Computed values

When TaVN (P3m1, trigonal) is calculated with r²SCAN, the lattice parameter a is 2.991 Å, the unit cell dimension c is 4.637 Å, the mass per unit volume is 11.37 g cm⁻³, the nearest-neighbor distance averaged over all atoms is 2.064 Å and the smallest interatomic separation is 2.020 Å.

When Se$_\text{O}$ (5-fold site) in Mg$_{6}$ZrO$_{8}$ (Fm$\bar{3}$m, cubic) (sublattice concentration 1/32) is calculated with HSE06, the lattice parameter a is 8.661 Å, the average of the 5 shortest interatomic distances from the doping site is 2.519 Å and the atomic volume change ΔΩ/Ω$_{0}$ is 3.103 %.

We ran r²SCAN on Fe$_\text{Ge}$ in spinel Ni$_{2}$GeO$_{4}$ (sublattice concentration 1/4) and found that its lattice parameter a is 8.228 Å, its average of the 4 shortest interatomic distances from the doping site is 1.881 Å and its atomic volume change ΔΩ/Ω$_{0}$ is 0.217 %.

When O$_\text{Cl}$ in Fr$_{2}$ScAgCl$_{6}$ (I4/mmm, tetragonal) (sublattice concentration 1/18) is calculated with r²SCAN, the lattice parameter a is 7.449 Å, the unit cell dimension c is 10.24 Å, the average of the 2 shortest interatomic distances from the doping site is 1.972 Å and the atomic volume change ΔΩ/Ω$_{0}$ is -2.962 %.

When Mn$_{2}$ZnAl (P4/mmm, tetragonal) is calculated with r²SCAN, the lattice parameter a is 3.848 Å, the unit cell dimension c is 3.680 Å, the mass per unit volume is 6.163 g cm⁻³, the nearest-neighbor distance averaged over all atoms is 2.662 Å and the mean interatomic distance between manganese and its 12 nearest neighbouring atoms is 2.682 Å.

When TaMo$_{4}$ (I4/mmm, tetragonal) is calculated with r²SCAN, the lattice parameter a is 3.173 Å and the unit cell dimension c is 15.96 Å.

We ran r²SCAN on Be$_\text{Sn}$ in Ti$_{2}$Sn (P6$_{3}$/mmc, hexagonal) (sublattice concentration 1/12) and found that its lattice parameter a is 4.697 Å, its unit cell dimension c is 5.611 Å, its average of the 11 shortest interatomic distances from the doping site is 2.817 Å and its atomic volume change ΔΩ/Ω$_{0}$ is -1.543 %.

When Ca$_{2}$PtZn$_{3}$Ga$_{4}$ (P$\bar{4}$m2, tetragonal) is calculated with r²SCAN, the lattice parameter a is 4.185 Å and the unit cell dimension c is 10.71 Å.

We ran r²SCAN on Mn$_\text{In}$ in CsCl-type RhIn (sublattice concentration 1/16) and found that its lattice parameter a is 3.195 Å, its average of the 8 shortest interatomic distances from the doping site is 2.762 Å and its atomic volume change ΔΩ/Ω$_{0}$ is -0.854 %.

When Zr$_{2}$Nb$_{2}$Pd (I4/mmm, tetragonal) is calculated with r²SCAN, the lattice parameter a is 3.367 Å and the unit cell dimension c is 16.79 Å.

When Zn substituting for V (site 3 of 3) in BaV3O8 (P21/m) (1 in 12) is calculated with r²SCAN, the lattice parameter a is 7.434 Å, the cell length b is 5.510 Å, the unit cell dimension c is 8.261 Å, the ⟨d$_{NN}$⟩ at the dopant site is 1.953 Å and the atomic volume change ΔΩ/Ω$_{0}$ is 0.513 %.

We ran r²SCAN on NaCuHf$_{2}$Se$_{5}$ (P2$_{1}$/m, monoclinic) and found that its lattice parameter a is 3.800 Å, its cell length b is 16.30 Å and its unit cell dimension c is 7.149 Å.